PBEsol predicts that Sn3CGe2 in I-4m2 (+4.5% uniaxial strain along [110], other dimensions held) has a density of states within about 0.2 eV of the Fermi level of 0.187 states/eV per atom, an energy relative to the unstrained cell of 14.17 meV/atom and a uniaxial stress, positive in tension of 4.338 GPa.
PBE predicts that hexagonal CdIn intermetallic in #187 has a density of states within about 0.2 eV of the Fermi level of 0.449 states/eV per atom, an elastic constant C11 of 41.54 GPa, an elastic constant C12 of 34.19 GPa, an elastic constant C13 of 29.64 GPa, an elastic constant C33 of 45.77 GPa and an elastic constant C44 of -0.66 GPa.
PBE gives HfZrGe2 in P4/mmm a density of states within about 0.2 eV of the Fermi level of 0.246 states/eV per atom, a mean Fermi velocity of 4.059 10⁵ m/s, a shear modulus (Hill average) of 48.13 GPa, a Young's modulus (Hill average) of 126.5 GPa, an elastic constant C11 of 176.4 GPa and an elastic constant C12 of 127.2 GPa.
r2SCAN gives RhAuSn2 in P-3m1 a density of states within about 0.2 eV of the Fermi level of 0.415 states/eV per atom and a mean Fermi velocity of 8.664 10⁵ m/s.
PBEsol predicts that orthorhombic nickel silicide (NiSi) in #59 (-1.2% uniaxial strain along [010]) has a density of states within about 0.2 eV of the Fermi level of 0.278 states/eV per atom, a mean Fermi velocity of 5.852 10⁵ m/s, an energy relative to the unstrained cell of 0.327 meV/atom and a uniaxial stress, positive in tension of -0.656 GPa.
LDA gives trigonal LiVOS in #156 (remark: doubtful) a density of states within about 0.2 eV of the Fermi level of 0.291 states/eV per atom.
PBE predicts that orthorhombic ordered Hf0.2Ti0.8N in #71 (+2.4% shear strain between [010] and [001]) has a density of states within about 0.2 eV of the Fermi level of 0.419 states/eV per atom, an energy relative to the unstrained cell of 2.733 meV/atom and a shear stress of 3.616 GPa.
PBEsol predicts that tetragonal tin lead germanide (SnPbGe2) in #115 (-1.5% biaxial strain in the (110) plane) (remark: doubtful) has a density of states within about 0.2 eV of the Fermi level of 0.101 states/eV per atom.
PW91 gives tetragonal Nb4N3 (+1.5% biaxial strain in the (110) plane, other dimensions held) a density of states within about 0.2 eV of the Fermi level of 0.429 states/eV per atom.
PBE gives orthorhombic strontium yttrium iridium carbide (SrYIr4C4) in #22 (at 4 GPa) a density of states within about 0.2 eV of the Fermi level of 0.414 states/eV per atom.
PBEsol predicts that orthorhombic cadmium copper oxide (Cd2CuO3) in #71 has a density of states within about 0.2 eV of the Fermi level of 0.140 states/eV per atom.
r2SCAN predicts that Mn4InAlB4 in Cmmm (+2.25% shear strain between [001] and [100]) has a density of states within about 0.2 eV of the Fermi level of 0.639 states/eV per atom, a spin polarisation near the Fermi level of -26.35 % and a largest spin moment on one atom of 1.707 μB.
PBEsol gives TaNb2C3 in Amm2 (on the lattice of TaNb2N3) a density of states within about 0.2 eV of the Fermi level of 0.736 states/eV per atom.
RPBE predicts that Ta3B2Si in P-3m1 (+2.4% uniaxial strain along [0001]) has a density of states within about 0.2 eV of the Fermi level of 0.421 states/eV per atom.
r2SCAN predicts that hexagonal PtAu intermetallic in #187 has a density of states within about 0.2 eV of the Fermi level of 0.461 states/eV per atom, a mean Fermi velocity of 7.712 10⁵ m/s, a shear modulus (Hill average) of 49.23 GPa, a Young's modulus (Hill average) of 136.8 GPa, an energy relative to the CuPt type structure of 19.08 meV/atom and a Poisson's ratio (Hill average) of 0.390.
PBEsol gives cubic Fe3Zn intermetallic in #221 a density of states within about 0.2 eV of the Fermi level of 0.929 states/eV per atom, a mean Fermi velocity of 2.830 10⁵ m/s, a spin polarisation near the Fermi level of 11.83 %, a shear modulus (Hill average) of 59.14 GPa, a Young's modulus (Hill average) of 155.5 GPa and an elastic constant C11 of 160.9 GPa.
PBEsol gives orthorhombic iron cobalt arsenide (FeCoAs2) in #31 (-1.2% biaxial strain in the (001) plane) (remark: doubtful) a density of states within about 0.2 eV of the Fermi level of 0.343 states/eV per atom.
rSCAN gives WMo3N4 in C2/m a density of states within about 0.2 eV of the Fermi level of 0.416 states/eV per atom.
PBE predicts that orthorhombic scandium tantalum boride (ScTaB4) in #47 (-1.5% biaxial strain in the (001) plane, other dimensions held) has a density of states within about 0.2 eV of the Fermi level of 0.112 states/eV per atom, an energy relative to the unstrained cell of 9.115 meV/atom and a mean in-plane stress, positive in tension of -10.48 GPa.
LDA gives monoclinic Ag2NiSn intermetallic in #6 (+2.25% biaxial strain in the (001) plane) a density of states within about 0.2 eV of the Fermi level of 0.418 states/eV per atom.
PBE gives L12 TaCo3 in #221 a density of states within about 0.2 eV of the Fermi level of 0.894 states/eV per atom and a mean Fermi velocity of 2.658 10⁵ m/s.
SCAN predicts that bcc V (at 5 GPa) has a density of states within about 0.2 eV of the Fermi level of 1.645 states/eV per atom and a mean Fermi velocity of 4.214 10⁵ m/s.
PBE gives orthorhombic ordered Hf0.25Zr0.75N in #65 (+0.8% biaxial strain in the (010) plane) a density of states within about 0.2 eV of the Fermi level of 0.346 states/eV per atom, an energy relative to the unstrained cell of 2.781 meV/atom and a mean in-plane stress, positive in tension of 4.642 GPa.
PBE gives hexagonal ordered Ta0.8Nb0.2C in #187 a density of states within about 0.2 eV of the Fermi level of 0.786 states/eV per atom.